Computed values

compound & symmetry & theory & calculated band gap [eV] \\
\hline
ZnSnS3 & R-3 & r²SCAN+D3(BJ) & 1.70 \\